DFT results

According to HSE06 hybrid DFT, interstitial H in the near-interface region of the HfO<sub>2</sub>/In-terminated InP(001) system (1.3 Å into the InP from interface 2, the lower cation-terminated (001) face of InP against HfO2, bonded to 1 O at charge +1, bonded to 1 Hf + 1 In at charge -1) (remark: one site in one model; a metastable level; its depth differs with its charge; this method missed its lab check; includes rebonding) has a vertical level above valence band of InP (charge -1 to 0) of -0.17 eV, a relaxation energy after the vertical transition (charge -1 to 0) of 0.93 eV and a mass-weighted displacement ΔQ between the charge states (0/-1) of 8.2 amu^½ Å.